When LiRu7Rh4 [No. 156] is calculated with r²SCAN, the V/N is 13.6 Å3/atom.
We ran r²SCAN+D4 on GeNbOI4F [No. 5] and found that its formation energy from the elements is -1.20 eV/atom.
When ZnGeN2 [I-42d] (temperature: 300) is calculated with HSE, the c-axis κl at room temperature obtained by solving the BTE at the HSE06 level is 70.48 W m⁻¹ K⁻¹ and the relative increase in HSE06 κph at room temperature with all elements monoisotopic is 9.6 %.
When NaGdTi2O6 [No. 36] is calculated with derived from displacements and Berry phases for the dielectric response (r²SCAN), the mean polar phonon frequency is 151 cm⁻¹.
When Y3ScO6 [No. 206] is calculated with DD-RSH-CAM with spin-orbit coupling, the theoretical DD-RSH-CAM minimum direct gap minus fundamental gap is 0.00 eV.
When Ag4WO5 [I-4] is calculated with r²SCAN+U, the bulk modulus B is 35 GPa.
When BaCa2Cd4Zn2P6 [No. 12] is calculated with r²SCAN, over all directions, the me* is 0.25 m₀.
When InP8N14 [No. 25] (temperature: 300) is calculated with Boltzmann equation in r²SCAN, the directionally averaged lattice thermal conductivity κL at room temperature from the r2SCAN phonon BTE is 22.88 W m⁻¹ K⁻¹, the average frequency-normalised phonon broadening at room temperature at the r2SCAN level is 0.6 % and the fraction of the phonon thermal conductivity carried by interband tunneling at room temperature (r2SCAN BTE) is 1.41 %.